Simulation summary

Crystal; Space group; Case; Method; Remark; Substitution energy [eV]
Pt3FeY2Ge4; P-4m2; Ir_Pt defect (4-fold site), 1 in 12; r²SCAN-L; doubtful: it includes the strain energy of another functional's geometry; 0.1
Zn3Mg4; R-3; Cu_Mg defect (next to 8 Mg and 6 Zn), 1 in 16; DFT-LDA; doubtful: it includes the strain energy of another functional's geometry; -0.3
Na2ThF6; P321; O substituting for F (3-fold site), 1 in 18; SevenNet-l3i5 (machine-learned potential); -; 4.1
ScLaC; Pmmn; Ba_La defect, 1 in 12; HSE06 hybrid DFT; -; 0.9